Computed values

* bare noncrystalline HfO₂, reaction [C6H6N]* + Ru(tmm)(CO)3 → [C6H6N]Ru(tmm)(CO)2* + CO (Ru(tmm)(CO)3 = tricarbonyl(trimethylenemethane)ruthenium) at a full inhibitor layer of aniline (bound by aniline → C6H6N* + H*; 1.7 per nm²), cell footprint 1.19 nm²: ωB97M-V//r2SCAN+rVV10 (remark: not checked against measurements; one patch of a glass that a learned potential made) energy of the adsorbed products relative to the separated reactants 0.68 eV, overall reaction energy, separated reactants to separated products 0.61 eV
* bare W(110), reaction [C3H5O]* + HfCl4 → Cl* + [C3H5O]HfCl3 at a full inhibitor layer of acetone (bound by acetone → C3H5O* + ½ H2; 4.7 per nm²), 1.48 nm² cell: rev-vdW-DF2//r2SCAN+rVV10 (remark: not checked against measurements) overall reaction energy, separated reactants to separated products -0.09 eV
* amorphous SiO2 with 4.1 OH per nm², reaction O-H* + Hf(NMe2)4 → O-Hf(NMe2)3* + HNMe2 (Hf(NMe2)4 = tetrakis(dimethylamido)hafnium) at a full inhibitor layer of octylphosphonic acid (bound by OctPO3H2 + OH* → PC8H18O3* + H2O; 4.1 per nm²), less one molecule per cell,, 1.45 nm² cell: HSE06-D3(BJ)//r2SCAN+rVV10 (remark: not checked against measurements; one patch of a glass that a learned potential made; the reference layer relaxed to a lower form; the slab has a lower form) energy of the adsorbed products relative to the separated reactants -0.53 eV
* clean TiN(100), reaction [C6H6N]* + ZrCl4 → Cl* + [C6H6N]ZrCl3 at a full inhibitor layer of aniline (bound by aniline → C6H6N* + ½ H2; 4.5 per nm²), less one molecule per cell,, cell footprint 1.78 nm²: rev-vdW-DF2//r2SCAN+rVV10 (remark: not checked against measurements; in the adsorbed product the ligand only bridges to the surface; its electronic state is in doubt) energy of the adsorbed products relative to the separated reactants -0.87 eV
* clean Ru(0001), reaction Ru(tmm)(CO)3 → Ru(tmm)(CO)2* + CO* (Ru(tmm)(CO)3 = tricarbonyl(trimethylenemethane)ruthenium) at a full inhibitor layer of butyltrihydroxysilane (bound by Si(nBu)(OH)3 → SiC4H11O3* + ½ H2; 5.1 per nm²), less one molecule per cell,, cell footprint 1.57 nm²: r2SCAN+rVV10 (remark: not checked against measurements; the reference layer relaxed to a lower form) energy of the adsorbed products relative to the separated reactants -0.10 eV
* clean Cu(111), reaction Ru(C6H6)(chd) → C12H13Ru* + H* (by C-H scission; Ru(C6H6)(chd) = (benzene)(1,3-cyclohexadiene)ruthenium) at a full inhibitor layer of aniline (bound by aniline → C6H6N* + ½ H2; 5.4 per nm²), less one molecule per cell,, cell footprint 1.48 nm²: rev-vdW-DF2//r2SCAN+rVV10 (remark: not checked against measurements; a surface atom is drawn up, over an unknown barrier) energy of the adsorbed products relative to the separated reactants 2.67 eV